When Ta2TiMo3 (space group P4/mmm) is calculated with PET-OMat-S (machine-learned potential), the bulk modulus is 198 GPa.